DFT results

With r²SCAN+rVV10 on r²SCAN geometries, we obtain for (100) cleavage with Ga replacing Mo atoms at the fracture plane in cubic molybdenum (Mo) in Im-3m, #229 (Ga coverage 2.52 atoms nm⁻² or 1 per 4 primitive 1×1 cells, no net cell charge, cleavage through a 1.58 Å interlayer gap) (remark: not checked against measurements; r2SCAN probably overstates the clean faces' magnetism) a change in the rigid work of separation per Ga atom (from the pure crystal's) of -2.11 eV, a peak traction (in rigid separation, estimated at r2SCAN's peak opening) of 41.1 GPa and a relative change in the peak traction (from the pure crystal's, estimated at r2SCAN's peak opening) of -7.7 %.